Task: estimate the PET-MAD (a learned potential, unrelaxed) result for C for Si in plane 4 (site 1, with 2 Ge and 2 Si as neighbours) at a contact of amorphous Ti0.62(Si,Ge)0.38 on Si0.5Ge0.5, sample 3.
Answer: segregation energy from the bulk 0.0301 eV

Q: What does PET-MAD (a learned potential) give for oxygen on a monolayer of Pt on Cu on Pt(111) at -3% strain?
A: The O adsorption energy at 1/4 ML is -1.56 eV, the O adsorption energy from 1/4 to 1/2 ML is -0.738 eV, the O adsorption energy from 1/2 to 1 ML is 0.397 eV and the upright O vibration at 1/4 ML is 479 cm⁻¹.

Q: What does PET-MAD (a learned potential) give for O/Ru(0001) after exposure to 10 L of O2 at 450 K?
A: The adsorption energy of the last O atoms is -2.48 eV and the mean O adsorption energy is -3.28 eV.

Task: estimate the RPA (GPAW) result for oxygen adsorbed on a single atomic layer of zinc over osmium on rhenium (0001) subjected to +3% strain.
Answer: O adsorption energy at 1/4 ML -2.37 eV, O adsorption energy from 1/4 to 1/2 ML -1.95 eV and O adsorption energy from 1/2 to 1 ML -0.0302 eV

Q: What does PET-MAD (a learned potential) give for a Σ13(134) grain boundary in molybdenum with oxygen segregated to interstitial site 1?
A: The segregation energy per defect is -2.44 eV, the boundary energy is 0.199 J/m² and the excess volume is 0.356 Å.

Task: estimate the PET-MAD (a learned potential, unrelaxed) result for Sb_Si at the a-Ti0.50Si0.50/Si contact (plane 1, site 1, 4 Si neighbours, sample 19).
Answer: segregation energy from the bulk -0.0753 eV

Q: What does r2SCAN (our DFT code) give for O2 on Pt_ML/Ir(111) (θO = 1/4 ML)?
A: The O2 dissociation barrier is 0.63 eV, the O2 dissociative adsorption energy is -0.213 eV and the work function before O2 arrives is 6.06 eV.

Q: What does PET-MAD (a learned potential, unrelaxed) give for Si-site B at the junction of amorphous Ti0.50Si0.50 with Si (sample no. 11, layer 2, site no. 1, local environment: 1 Ti, 4 Si)?
A: The segregation energy from the bulk is -0.0715 eV.

Q: What does PET-MAD (a learned potential) give for a Σ13(320) grain boundary in Cu with C in hole 1 and O in hole 3 and C for its tight atom, in a 2-fold cell?
A: The segregation energy per defect is -0.475 eV and the excess volume is 0.693 Å.

Task: estimate the DFT-r2SCAN result for the Co Σ11(113) grain boundary with B at interstitial site 1.
Answer: segregation energy per defect -1.61 eV, boundary energy -1.97 J/m², excess volume 0.280 Å and specific resistance 0.5834 fΩ m²

Q: What does r2SCAN (our DFT code, relaxing) give for a (11-22) GB in Ru with C inserted in interstice 1?
A: The segregation energy per defect is -0.949 eV, the boundary energy is 0.15 J/m² and the excess volume is 0.290 Å.

Task: estimate the PET-MAD (a learned potential, unrelaxed) result for P for Si in plane 1 (site 5, with 1 Ti and 4 Si as neighbours) at a contact of amorphous Ti0.50Si0.50 on Si, wide sample 6.
Answer: segregation energy from the bulk -0.0855 eV

Q: What does DFT-HSE06 give for O-to-O hopping of carbon across Si⁴⁺ in glassy SiO2 (model A, around site 5, ∠SiOSi = 119° and 156°)?
A: The formation energy relative to the atom in crystalline Si is 3.92 eV and the energy change in the hop is 0.561 eV.

Task: estimate the the mean of r2SCAN and BEEF-vdW result for oxygen on a monolayer of Rh on Pd on Ir(111) at +6% strain.
Answer: O adsorption energy at 1/4 ML -2.70 eV, O adsorption energy from 1/4 to 1/2 ML -1.92 eV, change in work function at 1/4 ML 0.24 eV, upright O vibration at 1/4 ML 374 cm⁻¹ and energy of swapping the top two layers under oxygen 0.008 eV/atom

Q: What does PET-MAD (a learned potential) give for a Σ7(123) grain boundary in Mo with C in hole 2?
A: The segregation energy per defect is -1.54 eV, the boundary energy is 0.41 J/m² and the excess volume is 0.245 Å.

Q: What does r2SCAN (VASP) give for oxygen on the (110) face of niobium subjected to +4% strain?
A: The O adsorption energy at 1/4 ML is -5.51 eV, the O adsorption energy from 1/4 to 1/2 ML is -5.09 eV, the change in work function at 1/4 ML is -0.26 eV and the upright O vibration at 1/4 ML is 474 cm⁻¹.

Q: What does PET-MAD (a learned potential) give for a 2-fold supercell of the Σ3(112) tungsten grain boundary with phosphorus in interstice 1, carbon in interstice 3 and sulfur replacing the host atom at the spacious site?
A: The segregation energy per defect is -1.25 eV and the excess volume is 1.38 Å.

Task: estimate the HSE06 + spin-orbit coupling result for substitutional As on Si site 1 (2 Ge and 2 Si neighbors) in layer 1 of the a-Ti0.33(Si,Ge)0.67/Si0.5Ge0.5 interface (sample 2).
Answer: segregation energy from the bulk -1.07 eV and shift of the electron barrier -0.259 eV

Q: What does PET-MAD (a learned potential) give for O adsorbed on monolayer Os on Ag/Au(111)?
A: The O adsorption energy at 1/4 ML is -5.70 eV, the O adsorption energy from 1/4 to 1/2 ML is -3.85 eV, the O adsorption energy from 1/2 to 1 ML is -3.05 eV and the upright O vibration at 1/4 ML is 306 cm⁻¹.

Task: estimate the PET-MAD (a learned potential) result for O on 2 ML Ir/Os(0001) under +1% strain.
Answer: O adsorption energy at 1/4 ML -2.96 eV, O adsorption energy from 1/4 to 1/2 ML -2.54 eV, O adsorption energy from 1/2 to 1 ML -1.40 eV and upright O vibration at 1/4 ML 449 cm⁻¹

Task: estimate the r2SCAN (our DFT code, relaxing) result for Cu Σ7(123) GB + V_Cu (loose site) + V_Cu (tight site).
Answer: segregation energy per defect -1.15 eV, boundary energy 0.982 J/m², excess volume 0.252 Å and specific resistance 0.1617 fΩ m²

Task: estimate the PET-MAD (a learned potential) result for amorphous SiO2 model E with S moving along Si⁴⁺-O-Si⁴⁺ unit 42 (151° bridging angle).
Answer: formation energy relative to the atom in crystalline Si 3.13 eV and migration barrier 0.0492 eV

Task: estimate the r2SCAN (our DFT code) result for oxygen on the (111) face of nickel subjected to +8% strain (remark: may be unconverged).
Answer: change in work function at 1/4 ML 0.62 eV

Q: What does LDA (Quantum ESPRESSO, on a learned potential's structure) give for a Σ5(210) grain boundary in Cu with S in hole 1?
A: The segregation energy per defect is -1.12 eV and the boundary energy is -0.192 J/m².